Calculated properties

clean (110) facet of Mo, tricarbonyl(trimethylenemethane)ruthenium adsorbed, A = 1.12 nm² per cell
functional: r2SCAN+rVV10
remark: the adsorbed molecule has a nearly broken bond
adsorption-induced change in cell dipole moment, positive with the positive end outward: -0.05 e Å
change in work function upon adsorption: 0.03 eV
zero-point energy correction to the adsorption energy: -0.20 eV
harmonic adsorption entropy at 250 °C and 1 bar: -236 J/(mol K)

β-Si3N4(0001) with 6.0 × 10¹⁴ cm⁻² OH and 6.0 × 10¹⁴ cm⁻² NH, H2O adsorbed on a full inhibitor layer of bis(dimethylamino)dimethylsilane (bound by SiMe2(NMe2)2 + H* → SiC4H12N* + C2H7N; 2.0 per nm²), A = 1.50 nm² per cell
functional: r2SCAN+rVV10
remark: the slab has a lower form
adsorption-induced change in cell dipole moment, positive with the positive end outward: 0.06 e Å
zero-point energy correction to the adsorption energy: 0.12 eV
harmonic adsorption entropy at 250 °C and 1 bar: -162 J/(mol K)

clean (0001) facet of Ru, p-toluidine adsorbed, A = 1.01 nm² per cell
functional: r2SCAN+rVV10
adsorption-induced change in cell dipole moment, positive with the positive end outward: 0.91 e Å
change in work function upon adsorption: -1.66 eV
zero-point energy correction to the adsorption energy: -0.03 eV
harmonic adsorption entropy at 250 °C and 1 bar: -227 J/(mol K)

methyl-functionalized amorphous SiO2 (model of SiOCH) with 2.8 Si-CH3/nm² and 1.4 OH/nm², Co(CO)3(NO) adsorbed, A = 1.45 nm² per cell
functional: r2SCAN+rVV10
remark: one patch of a glass that a learned potential made; the slab may have a lower form
adsorption-induced change in cell dipole moment, positive with the positive end outward: -0.05 e Å
zero-point energy correction to the adsorption energy: 0.02 eV
harmonic adsorption entropy at 250 °C and 1 bar: -170 J/(mol K)

bare TiN(100), phenol adsorbed, 1.16 nm² cell
functional: r2SCAN+rVV10
adsorption-induced change in cell dipole moment, positive with the positive end outward: 0.10 e Å
change in work function upon adsorption: -0.17 eV
zero-point energy correction to the adsorption energy: 0.01 eV
harmonic adsorption entropy at 250 °C and 1 bar: -175 J/(mol K)

hydroxylated monoclinic ZrO2(-111), with 4.5 bridging OH per nm², tetrakis(dimethylamido)molybdenum adsorbed, 1.33 nm² cell
functional: r2SCAN+rVV10
remark: includes a rearrangement of the surface
adsorption-induced change in cell dipole moment, positive with the positive end outward: 0.21 e Å
zero-point energy correction to the adsorption energy: 0.19 eV
harmonic adsorption entropy at 250 °C and 1 bar: -278 J/(mol K)

amorphous HfO2 surface with an OH density of 6.7 nm⁻², benzaldehyde adsorbed, A = 1.19 nm² per cell
functional: r2SCAN+rVV10
remark: one patch of a glass that a learned potential made
adsorption-induced change in cell dipole moment, positive with the positive end outward: 0.31 e Å
zero-point energy correction to the adsorption energy: 0.06 eV
harmonic adsorption entropy at 250 °C and 1 bar: -189 J/(mol K)

H-capped silicon (100)-(2×1) surface, one H on each atom of the dimers, (1-ethyl-1,4-cyclohexadiene)(ethylbenzene)ruthenium adsorbed, A = 1.18 nm² per cell
functional: r2SCAN+rVV10
adsorption-induced change in cell dipole moment, positive with the positive end outward: 0.31 e Å
zero-point energy correction to the adsorption energy: 0.01 eV
harmonic adsorption entropy at 250 °C and 1 bar: -201 J/(mol K)

amorphous WO3 with 4.1 OH/nm² (model of the native oxide on W), bis(2,4-dimethylpentadienyl)ruthenium adsorbed, A = 1.46 nm² per cell
functional: r2SCAN+rVV10
remark: one patch of a glass that a learned potential made
adsorption-induced change in cell dipole moment, positive with the positive end outward: 0.88 e Å
zero-point energy correction to the adsorption energy: 0.06 eV
harmonic adsorption entropy at 250 °C and 1 bar: -191 J/(mol K)

bare W(110), (cyclopentadienyl)tris(dimethylamido)hafnium adsorbed, 1.13 nm² cell
functional: r2SCAN+rVV10
remark: crowded by its periodic images; the adsorbed molecule has a nearly broken bond
adsorption-induced change in cell dipole moment, positive with the positive end outward: 1.16 e Å
change in work function upon adsorption: -1.85 eV
zero-point energy correction to the adsorption energy: -0.13 eV
harmonic adsorption entropy at 250 °C and 1 bar: -264 J/(mol K)

bare Cu(100), MoF6 adsorbed, 1.01 nm² cell
functional: r2SCAN+rVV10
adsorption-induced change in cell dipole moment, positive with the positive end outward: -0.68 e Å
change in work function upon adsorption: 1.16 eV
zero-point energy correction to the adsorption energy: -0.04 eV
harmonic adsorption entropy at 250 °C and 1 bar: -138 J/(mol K)

Cu2O(100) with 5.6 bridging OH per 100 Å² (model for the native oxide on copper), bis(tert-butylimido)bis(dimethylamido)molybdenum adsorbed, A = 1.43 nm² per cell
functional: r2SCAN+rVV10
adsorption-induced change in cell dipole moment, positive with the positive end outward: 0.55 e Å
zero-point energy correction to the adsorption energy: 0.06 eV
harmonic adsorption entropy at 250 °C and 1 bar: -249 J/(mol K)

bare WC(0001), ending in W, aniline adsorbed, 0.88 nm² cell
functional: r2SCAN+rVV10
adsorption-induced change in cell dipole moment, positive with the positive end outward: 0.79 e Å
change in work function upon adsorption: -1.62 eV
zero-point energy correction to the adsorption energy: -0.05 eV
harmonic adsorption entropy at 250 °C and 1 bar: -216 J/(mol K)

amorphous Si2N2O (1.7 NH2/nm², 3.4 OH/nm², 3.4 NH/nm²), tricarbonyl(trimethylenemethane)ruthenium adsorbed, A = 1.18 nm² per cell
functional: r2SCAN+rVV10
remark: one patch of a glass that a learned potential made; the slab has a lower form
adsorption-induced change in cell dipole moment, positive with the positive end outward: -0.02 e Å
zero-point energy correction to the adsorption energy: 0.02 eV
harmonic adsorption entropy at 250 °C and 1 bar: -177 J/(mol K)

amorphous TiO2 surface with an OH density of 4.1 nm⁻², butanal adsorbed, A = 1.46 nm² per cell
functional: r2SCAN+rVV10
remark: one patch of a glass that a learned potential made
adsorption-induced change in cell dipole moment, positive with the positive end outward: 0.31 e Å
zero-point energy correction to the adsorption energy: 0.06 eV
harmonic adsorption entropy at 250 °C and 1 bar: -182 J/(mol K)

AlN(0001) with 75% of the surface Al atoms bearing NH2 and 25% bearing NH3, trichloro(cyclopentadienyl)hafnium adsorbed, A = 1.00 nm² per cell
functional: r2SCAN+rVV10
remark: the polar slab has an unscreened field
adsorption-induced change in cell dipole moment, positive with the positive end outward: -0.12 e Å
zero-point energy correction to the adsorption energy: 0.01 eV
harmonic adsorption entropy at 250 °C and 1 bar: -184 J/(mol K)